Simulation summary

We ran r2SCAN+rVV10 on the reaction Ru(EtCp)* + H2 → RuH* + EtCpH on AlN(0001), with NH2 on three in four of the top Al atoms and NH3 on the rest, carrying the product of N-H* + Ru(EtCp)(NC4H4) → N-Ru(EtCp)* + pyrrole (1.00 nm² supercell) (remark: the polar slab has an unscreened field; the precursor's own reaction is doubtful) and found that its length of the new Ru-H bond in the product is 1.59 Å.
When the reaction Ru(C5H5)(C5H4)* + H2 → RuH(C5H4)* + CpH on wurtzite CoO(0001) with 5.7 bridging OH per nm² (a model of cobalt's native oxide), carrying the product of RuCp2 → C10H9Ru* + H* (by C-H scission, and then H2O leaves to the gas, taking the surface's OH with it) (1.40 nm² supercell) is calculated with r2SCAN+rVV10 (remark: the precursor's own reaction is doubtful), the length of the new Ru-H bond in the product is 1.65 Å.
When the reaction Ru(CO)3(tmm·H)* + H2 → RuH(CO)3* + tmm·H2 on TiN(111), with a full layer of O in the places of the next N, and H on one O in three, carrying the product of O-H* + Ru(tmm)(CO)3 → O-Ru(CO)3(tmm·H)* (0.93 nm² supercell) is calculated with r2SCAN+rVV10 (remark: the precursor's own reaction is doubtful; the reference surface relaxed to a lower form), the length of the new Ru-H bond in the product is 1.55 Å.
When the reaction Ru(cymene)(chd·H)* + H2 → RuH(cymene)* + chd·H2 on amorphous HfO₂ with an OH density of 6.7 nm⁻² and an adsorbed O-Ru(cymene)(chd·H)* left by O-H* + Ru(cymene)(chd) (1.19 nm² supercell) is calculated with r2SCAN+rVV10 (remark: one patch of a glass that a learned potential made), the length of the new Ru-H bond in the product is 1.59 Å.
When the reaction Ru(C5H5)* + H2 → RuH* + CpH on amorphous WO3 with 4.1 OH per nm² (a model of tungsten's native oxide), carrying the product of O-H* + RuCp2 → O-Ru(C5H5)* + CpH (1.46 nm² supercell) is calculated with r2SCAN+rVV10 (remark: one patch of a glass that a learned potential made; the precursor's own reaction is doubtful), the length of the new Ru-H bond in the product is 1.57 Å.
We ran r2SCAN+rVV10 on the reaction Ru(chd)(CO)2* + H2 → Ru(chd)(CO)(H2)* + CO on β-Si3N4(0001) with 6.0 OH and 6.0 NH per nm², carrying the product of Ru(chd)(CO)3 → Ru(chd)(CO)2* + CO (1.50 nm² supercell) (remark: the reference surface relaxed to a lower form; the slab has a lower form) and found that its length of the new Ru-H bond in the product is 1.71 Å.